Simulation summary

[HSEsol] GeSe, 2D sheet, isotropic in-plane strain of -3% (remark: doubtful: the k-points may have missed a band edge, or a crossing of bands): IP = 3.97 eV